Simulation summary

Task: estimate the r²SCAN result for an O atom (bonded to 2 In, 1 Ga and 1 Zn; to 1 In, 1 Ga and 2 Zn without the defect; 2.43 Å from the defect) at an O vacancy (charge +2; the missing O was bonded to 2 In and 1 Zn; nearest metals In at 2.0 Å, In at 2.1 Å, Zn at 2.3 Å, Ga at 3.1 Å and Zn at 3.2 Å) in low-density amorphous structure of InGaZnO4 at 5.24 grams per cubic centimetre (remark: not checked against measurements; a learned potential made the glass; includes a lasting rearrangement of the glass; without the cell's charged background, about 0.2 eV higher per unit of positive charge; with the core hole its sign may differ).
Answer: initial-state O 1s binding energy relative to the average for oxygen in the defect-free film 0.38 eV and initial-state O 1s core-level shift (CLS) from the same atom's binding energy in the pristine structure 0.83 eV

Task: estimate the r²SCAN result for an O atom (bonded to 1 In and 2 Zn; 2.62 Å from the defect) at interstitial H (charge -1; as H on metal; nearest metals Zn at 1.6 Å, In at 1.9 Å, Zn at 2.7 Å, Zn at 2.8 Å and Zn at 2.8 Å) in indium zinc oxide (amorphous, 1 In per 2 Zn) (remark: not checked against measurements; a learned potential made the glass; the structure isn't a minimum in HSE06; usually not the lowest form at this charge; without the cell's charged background, about 0.2 eV higher per unit of positive charge; with the core hole its sign may differ).
Answer: initial-state O 1s binding energy relative to the average for oxygen in the defect-free film 0.00 eV and initial-state O 1s core-level shift (CLS) from the same atom's binding energy in the pristine structure -0.20 eV

Q: What does r²SCAN give for an O vacancy (charge +2) in a-InGaZnO (In:Ga:Zn = 10:1:1) (remark: not checked against measurements; a learned potential made the glass; without the cell's charged background, about 0.2 eV higher per unit of positive charge; with the core hole its sign may differ; some sites aren't minima in HSE06; some sites include a lasting rearrangement of the glass)?
A: The initial-state ΔEB(O 1s) (mean for the defect's O neighbors within 4 Å, referenced to the same atoms in the defect-free cell, averaged over 16 sites) is 0.17 eV, the minimum over 16 defect sites of the mean initial-state O 1s core-level binding-energy shift of O atoms within 4 Å of the defect, relative to the same atoms without the defect is -0.01 eV and the initial-state O 1s binding energy shift (averaged over O atoms within 4 Å of the defect, relative to the same atoms in the defect-free structure, maximum of 16 sites) is 0.41 eV.

Task: estimate the r²SCAN result for an O atom (bonded to 4 Ga; 2.20 Å from the defect) at an O vacancy holding one H (charge -1; as H on metal; the missing O was bonded to 3 Ga; nearest metals Ga at 1.8 Å, Ga at 1.9 Å, Ga at 2.4 Å, Ga at 3.3 Å and Ga at 3.6 Å) in amorphous Ga2O3 (remark: not checked against measurements; a learned potential made the glass; metals trap two of the electrons, and in HSE06 such forms are almost never as stable as charge +1; without the cell's charged background, about 0.2 eV higher per unit of positive charge; with the core hole its sign may differ).
Answer: initial-state O 1s binding energy relative to the average for oxygen in the defect-free film 0.38 eV and initial-state O 1s core-level shift (CLS) from the same atom's binding energy in the pristine structure 0.56 eV

Task: estimate the r²SCAN result for an O atom (bonded to 2 In and 1 Ga; 3.58 Å from the defect) at an O vacancy (charge +2; the missing O was bonded to 1 In, 1 Ga and 2 Zn; nearest metals Zn at 1.9 Å, Ga at 2.0 Å, In at 2.0 Å, Zn at 2.7 Å and Zn at 3.7 Å) in amorphous In-Ga-Zn oxide (In:Ga:Zn = 2:1:1) (remark: not checked against measurements; a learned potential made the glass; includes a lasting rearrangement of the glass; without the cell's charged background, about 0.2 eV higher per unit of positive charge; with the core hole its sign may differ).
Answer: initial-state O 1s binding energy relative to the average for oxygen in the defect-free film -0.32 eV and initial-state O 1s core-level shift (CLS) from the same atom's binding energy in the pristine structure 0.21 eV

Q: What does r²SCAN give for an O atom (bonded to 3 Ga; 2.74 Å from the defect) at interstitial H (charge +1; as a hydroxyl; nearest metals Ga at 2.5 Å, In at 2.7 Å, Ga at 2.8 Å, Zn at 2.8 Å and In at 2.9 Å) in a-InGaZnO (In:Ga:Zn = 2:2:1) (remark: not checked against measurements; a learned potential made the glass; without the cell's charged background, about 0.2 eV higher per unit of positive charge; with the core hole its sign may differ)?
A: The initial-state O 1s binding energy relative to the average for oxygen in the defect-free film is -0.21 eV and the initial-state O 1s core-level shift (CLS) from the same atom's binding energy in the pristine structure is 0.00 eV.

Task: estimate the r²SCAN result for an O atom (bonded to 1 In and 3 Ga; 3.44 Å from the defect) at interstitial H (charge -1; as H on metal; nearest metals In at 1.9 Å, In at 2.0 Å, Ga at 2.6 Å, In at 2.9 Å and Ga at 3.4 Å) in indium gallium oxide (amorphous, 1 In per 1 Ga) (remark: not checked against measurements; a learned potential made the glass; usually not the lowest form at this charge; includes a lasting rearrangement of the glass; without the cell's charged background, about 0.2 eV higher per unit of positive charge; with the core hole its sign may differ).
Answer: initial-state O 1s binding energy relative to the average for oxygen in the defect-free film 0.50 eV and initial-state O 1s core-level shift (CLS) from the same atom's binding energy in the pristine structure 0.28 eV

Task: estimate the r²SCAN result for an O atom (bonded to 1 Ga and 3 Zn; 3.34 Å from the defect) at interstitial H (charge -1; as a hydroxyl; nearest metals Zn at 2.3 Å, Zn at 2.4 Å, Ga at 2.6 Å, Ga at 2.6 Å and Ga at 2.9 Å) in gallium zinc oxide (amorphous, 1 Ga per 2 Zn) (remark: not checked against measurements; a learned potential made the glass; metals trap two of the electrons, and in HSE06 such forms are almost never as stable as charge +1; without the cell's charged background, about 0.2 eV higher per unit of positive charge; with the core hole its sign may differ).
Answer: initial-state O 1s binding energy relative to the average for oxygen in the defect-free film 0.20 eV and initial-state O 1s core-level shift (CLS) from the same atom's binding energy in the pristine structure -0.28 eV

Q: What does r²SCAN give for an O atom (bonded to 1 In, 1 Ga and 2 Zn; to 1 Ga and 2 Zn without the defect; 2.56 Å from the defect) at an O vacancy (charge +2; the missing O was bonded to 1 In, 1 Ga and 1 Zn; nearest metals Ga at 1.9 Å, In at 2.1 Å, Zn at 2.3 Å, Zn at 3.2 Å and Zn at 3.3 Å) in a-InGaZnO (In:Ga:Zn = 1:1:4) (remark: not checked against measurements; a learned potential made the glass; includes a lasting rearrangement of the glass; without the cell's charged background, about 0.2 eV higher per unit of positive charge; with the core hole its sign may differ)?
A: The initial-state O 1s binding energy relative to the average for oxygen in the defect-free film is 0.54 eV and the initial-state O 1s core-level shift (CLS) from the same atom's binding energy in the pristine structure is 0.30 eV.

Q: What does r²SCAN give for an O atom (bonded to 2 In and 2 Zn; 3.38 Å from the defect) at interstitial H (charge -1; as H on metal; nearest metals Zn at 1.6 Å, In at 2.1 Å, In at 2.9 Å, In at 3.0 Å and In at 3.1 Å) in amorphous In-Ga-Zn oxide (In:Ga:Zn = 4:2:3) (remark: not checked against measurements; a learned potential made the glass; usually not the lowest form at this charge; without the cell's charged background, about 0.2 eV higher per unit of positive charge; with the core hole its sign may differ)?
A: The initial-state O 1s binding energy relative to the average for oxygen in the defect-free film is 0.57 eV and the initial-state O 1s core-level shift (CLS) from the same atom's binding energy in the pristine structure is 0.07 eV.

Q: What does r²SCAN give for an O atom (bonded to 3 In; 2.62 Å from the defect) at interstitial H (charge -1; as H on metal; nearest metals In at 1.7 Å, In at 2.1 Å, In at 3.1 Å, In at 3.5 Å and Ga at 4.0 Å) in amorphous In-Ga-Zn oxide (In:Ga:Zn = 3:1:1) (remark: not checked against measurements; a learned potential made the glass; usually not the lowest form at this charge; includes a lasting rearrangement of the glass; without the cell's charged background, about 0.2 eV higher per unit of positive charge; with the core hole its sign may differ)?
A: The initial-state O 1s binding energy relative to the average for oxygen in the defect-free film is 0.32 eV and the initial-state O 1s core-level shift (CLS) from the same atom's binding energy in the pristine structure is 0.17 eV.

Task: estimate the r²SCAN result for an O atom (bonded to 2 In and 2 Zn; 3.27 Å from the defect) at interstitial H (charge -1; as H on metal; nearest metals In at 1.9 Å, Zn at 1.9 Å, Zn at 3.0 Å, In at 3.1 Å and In at 3.3 Å) in a-InGaZnO (In:Ga:Zn = 5:1:6) (remark: not checked against measurements; a learned potential made the glass; usually not the lowest form at this charge; without the cell's charged background, about 0.2 eV higher per unit of positive charge; with the core hole its sign may differ).
Answer: initial-state O 1s binding energy relative to the average for oxygen in the defect-free film 0.12 eV and initial-state O 1s core-level shift (CLS) from the same atom's binding energy in the pristine structure 0.06 eV